Computed values

[r²SCAN] Sc4S3 [Cmmm], +3.38% shear strain between [010] and [100]: DOS near EF (about ±0.2 eV) = 0.490 states/eV per atom, ΔE vs. the undeformed cell = 2.834 meV per atom, shear stress = 1.403 GPa
[optB88-vdW] LuNb₂Al₄ [No. 139], (001) in-plane biaxial strain of +1%: DOS near EF (about ±0.2 eV) = 0.513 states/eV per atom
[HSE06] In4PSb3 [R3m], -1.5% uniaxial strain along [0001]: DOS near EF (about ±0.2 eV) = 0.025 states/eV per atom
[HSE06] Zr4SnC2Se [P-6m2], -2.25% biaxial strain in the (0001) plane, other dimensions held: DOS near EF (about ±0.2 eV) = 0.288 states/eV per atom, ΔE vs. the undeformed cell = 19.52 meV per atom, half-trace of the in-plane stress tensor (compression negative) = -8.485 GPa
[HSE06] YPd4Cu2Si [R-3m], +1.5% biaxial strain in the (0001) plane, other dimensions held: DOS near EF (about ±0.2 eV) = 0.373 states/eV per atom, ΔE vs. the undeformed cell = 6.484 meV per atom, half-trace of the in-plane stress tensor (compression negative) = 4.319 GPa
[PBEsol] CdSr₂RhO₅ [No. 71]: DOS near EF (about ±0.2 eV) = 0.318 states/eV per atom
[LDA] Mg₅Hg₃ [No. 65]: DOS near EF (about ±0.2 eV) = 0.329 states/eV per atom
[HSE06] ScNbCo₄ [No. 216]: DOS near EF (about ±0.2 eV) = 0.610 states/eV per atom
[r2SCAN+rVV10] zirconium monotelluride [No. 187]: DOS near EF (about ±0.2 eV) = 0.143 states/eV per atom
[M06-SX] HfNb₂MoC₄ [No. 12], uniaxial strain ε = +1.5% along [001]: DOS near EF (about ±0.2 eV) = 0.254 states/eV per atom
[PBEsol] ZrNi₂Si₂ [No. 139], (100) in-plane biaxial strain of +2%: DOS near EF (about ±0.2 eV) = 0.634 states/eV per atom, ΔE vs. the undeformed cell = 9.893 meV per atom, half-trace of the in-plane stress tensor (compression negative) = 5.729 GPa
[LDA] NbAu₅ [No. 65], (001) in-plane biaxial strain of -1%: DOS near EF (about ±0.2 eV) = 0.915 states/eV per atom
[r²SCAN] Hf₂GaAl₃ [No. 166] (remark: doubtful): DOS near EF (about ±0.2 eV) = 0.255 states/eV per atom
[v2-sregTM] CoCuAl₃ [No. 107]: DOS near EF (about ±0.2 eV) = 0.415 states/eV per atom
[LDA] Mn₃HgS₄ [No. 25] (remark: not the ground state): DOS near EF (about ±0.2 eV) = 0.236 states/eV per atom, spin polarization near the Fermi level = -58.08 %, largest local magnetic moment (spin contribution) = 4.234 μB
[PBEsol+SOC] USn [R-3m], +2.4% uniaxial strain along [0001]: DOS near EF (about ±0.2 eV) = 2.356 states/eV per atom, largest local magnetic moment (spin contribution) = 1.667 μB, max. abs. orbital moment on a single atom = 0.790 μB